DFT results

Compound  Symmetry  Case  Theory  Remark  Magnetization M [μB per atom]
PtNi2  -  (010) film, about 11 Å thick, with Pd for the outermost Ni  DFT (PBEsol)  -  0.54
double perovskite La2NiRuO6(010) surface  -  d_slab = 5.6 Å  HSE06 hybrid DFT  doubtful: the run may have ended in a false, metastable or unconverged electronic or spin state  0.20
Fe1 Ni5 P1  P4/mmm  -  r2SCAN meta-GGA  -  0.72
Au1 Co1 Na2 O4(010) surface  Amm2  d_slab = 3.6 Å  PBEsol+U  not the ground state  0.25
K2VBr6  C2/m  (001) surface, 11.8 Å film  r2SCAN+D3(BJ)-ATM  -  0.11
Cd1 F6 Ni1 Rb2  Fm-3m  -  PBEsol+U+SOC  not the ground state  0.20
Al4 Co1 Ru5 Ti1 W1  Pmm2  -  DFT (PBEsol)  -  0.01
Ca1 Mo2 O6  C2/m  -  HSE06 hybrid DFT  -  0.22